At the PET-OMat, harmonic (on a structure that the potential relaxed and DFT didn't) level, La2Mn2O7 (Cmc21) shows a minimum optical mode frequency at Γ from a machine-learning force field (MLFF, imaginary modes negative) of 51 cm-1, an ω_max(Γ) (MLIP, no LO-TO splitting) of 677 cm-1, a MLIP-predicted frequency of the softest cell-doubling mode (negative for an unstable mode) of -104 cm-1, a most negative phonon frequency (MLIP, 0 if no imaginary modes) of -104 cm-1 and a phonon ω_max (MLIP) of 686 cm-1.

At the PET-MAD, harmonic (on a structure that the potential relaxed and DFT didn't) level, TlBa2TeO6 (R-3) shows a minimum optical mode frequency at Γ from a machine-learning force field (MLFF, imaginary modes negative) of 43 cm-1, an ω_max(Γ) (MLIP, no LO-TO splitting) of 610 cm-1, a MLIP-predicted frequency of the softest cell-doubling mode (negative for an unstable mode) of -87 cm-1, a most negative phonon frequency (MLIP, 0 if no imaginary modes) of -87 cm-1 and a phonon ω_max (MLIP) of 622 cm-1.

According to PET-MAD, harmonic (on a structure that the potential relaxed and DFT didn't), CsKAs2O6 (C2, no. 5) has a minimum optical mode frequency at Γ from a machine-learning force field (MLFF, imaginary modes negative) of -17 cm-1, an ω_max(Γ) (MLIP, no LO-TO splitting) of 940 cm-1, a MLIP-predicted frequency of the softest cell-doubling mode (negative for an unstable mode) of -44 cm-1, a most negative phonon frequency (MLIP, 0 if no imaginary modes) of -44 cm-1 and a phonon ω_max (MLIP) of 969 cm-1.

According to PET-MAD, harmonic (on a structure that the potential relaxed and DFT didn't), LiAgAl2S4 (lithium silver aluminum sulfide) (Pc, no. 7) has a minimum optical mode frequency at Γ from a machine-learning force field (MLFF, imaginary modes negative) of 43 cm-1, an ω_max(Γ) (MLIP, no LO-TO splitting) of 460 cm-1, a MLIP-predicted frequency of the softest cell-doubling mode (negative for an unstable mode) of 41 cm-1, a most negative phonon frequency (MLIP, 0 if no imaginary modes) of 0 cm-1, a phonon ω_max (MLIP) of 493 cm-1 and an average vibrational frequency calculated with a machine-learned force field of 255 cm-1.